Computed values

| Crystal | Space group | System | observed | Method | Remark | Result |
|---|---|---|---|---|---|---|
| Na2CaCl4 | Cmmm | - | - | PBEsol | - | bulk modulus 16 GPa |
| ZrHfN2 | R-3m | - | - | HSE06 | - | density of states within about 0.2 eV of the Fermi level 0.281 states/eV per atom; mean Fermi velocity 9.550 10⁵ m/s |
| rhombohedral Ge5SSeTe3 | R3m | - | - | PBEsol | doubtful: it relaxed to a cell whose proportions differ from the given one's by over 8%; without LO-TO splitting | highest zone-center phonon 295 cm⁻¹ |
| monoclinic Hg3MgSeSTe2 | Pm | - | - | MACE-MPA-0 (machine-learned potential) | - | lowest optical phonon at the zone centre (negative if imaginary) 16.96 cm⁻¹ |
| triclinic YCdRbBr5Cl | P1 | under uniaxial strain of +2% in the [001] direction | - | PBEsol | - | volume 36.5 Å³ per atom |
| tetragonal TaCs2SI5 | I4mm | - | - | PBEsol | - | bulk modulus 11 GPa |
| CdZnPb2As4 | I-4 | on the lattice of CdZnPb2Sb4 | - | PBEsol | without LO-TO splitting | highest zone-center phonon 146 cm⁻¹ |
| cubic Sn2Ni | Fm-3m | - | - | LDA | - | volume 19.3 Å³ per atom |
| monoclinic Zn2Ca3P4 | C2/m | - | - | r2SCAN | - | formation energy -1.02 eV per atom |
| tetragonal YMg2Si2 | P4/mmm | - | - | PET-OMAD-S (machine-learned potential) | - | volume 19.7 Å³ per atom |
| cubic lithium nitride | Pm-3m | under uniaxial strain of -2% in the [001] direction | unstrained Li3N (P6/mmm): band gap = 2.2 eV (300 K) | r2SCAN | - | calculated band gap 1.14 eV |
| Ca2ZnO3 | P-3m1 | - | - | r2SCAN | - | lowest optical phonon at the zone centre (negative if imaginary) 84.87 cm⁻¹; mean electronic relative permittivity 3.926; long-wavelength refractive index (mean over directions) 1.981 |
| rhombohedral cesium dibromoiodide | R-3m | - | - | RPA@r²SCAN | - | formation energy -1.28 eV per atom |
| rhombohedral Mg4STe3 | R3m | - | - | PET-OMat-S (machine-learned potential) | - | formation energy -0.97 eV per atom |
| orthorhombic MoW4Nb | Amm2 | - | - | PBEsol | doubtful: it relaxed to a cell whose proportions differ from the given one's by over 8% | volume 15.9 Å³ per atom |
| cubic indium(III) nitride | - | - | InN (P63mc): thermal conductivity = 1.2 W/(cm K) | PET-MAD-S 1.6+D3(BJ) (machine-learned potential) | - | mean lattice thermal conductivity at 300 K 112.1 W/(m K); mean lattice thermal conductivity at 300 K with a single isotope of each element 113.3 W/(m K) |
| Ba2HfTiRh2P4 | C222 | - | - | PBEsol | - | volume 20.6 Å³ per atom |
| hexagonal Al3Ti4 | P6/mmm | strained +4.5% in shear between [1-100] and [0001] | - | HISS | - | calculated band gap 0.00 eV |
| SiGe | P63mc | - | - | MACE-MPA-0 (machine-learned potential) | - | lowest optical phonon at the zone centre (negative if imaginary) 38.90 cm⁻¹ |
| MnNiCu | I4mm | - | - | r2SCAN | - | magnetic moment 1.44 μB per atom |
| orthorhombic Sn2ZnMgO6 | Imm2 | - | - | B3LYP | - | bulk modulus 83 GPa |
| L10 PtV | - | biaxially strained by +4.5% in the (100) plane, cell otherwise fixed | - | r2SCAN | - | density of states within about 0.2 eV of the Fermi level 0.748 states/eV per atom; mean Fermi velocity 4.315 10⁵ m/s; energy relative to the unstrained cell 102.8 meV/atom; mean in-plane stress, positive in tension 23.27 GPa |
| trigonal Zn3MgSe2Te2 | P3m1 | P = 8 GPa | - | HSE06 | - | calculated smallest direct gap 1.985 eV |
| MgCdHgSe3 | Cm | - | - | r2SCAN | - | volume 28.2 Å³ per atom |
| Al7P5Sb2 | R3m | - | - | r2SCAN | - | formation energy -0.54 eV per atom |
| tetragonal Mo2TaZrGe2 | P4mm | - | - | PBEsol | doubtful: the cell is unstable against strain in DFT | elastic constant C11 205.9 GPa; elastic constant C12 256.0 GPa; elastic constant C13 120.9 GPa; elastic constant C33 370.1 GPa; elastic constant C44 75.92 GPa |
| cubic AlCu4Sc | F-43m | - | - | r2SCAN | without LO-TO splitting | highest zone-center phonon 340 cm⁻¹ |
| AgZn2AlSO3 | Cm | - | - | r2SCAN | - | mean electronic relative permittivity 4.760; long-wavelength refractive index (mean over directions) 2.182 |
| orthorhombic AlIn2ScN4 | Amm2 | P = 10 GPa | - | r2SCAN | - | lattice constant a 3.337 Å; lattice constant b 6.788 Å; lattice constant c 9.282 Å; density 5.649 g/cm³; mean distance to the nearest neighbour 1.971 Å; shortest distance from Al to its first shell of neighbours 1.872 Å |
| cubic IrMo3 | Pm-3n | P = 7.5 GPa | - | LDA | - | lowest optical phonon at the zone centre (negative if imaginary) 92.75 cm⁻¹ |
| tetragonal CoTi2 | I4/mmm | P = 2 GPa | - | HSE06 | - | density of states within about 0.2 eV of the Fermi level 0.544 states/eV per atom; spin polarisation near the Fermi level 13.20 %; largest spin moment on one atom 1.638 μB |
| tetragonal Sn4S3Se | I4/mmm | - | - | PBEsol | - | volume 24.3 Å³ per atom |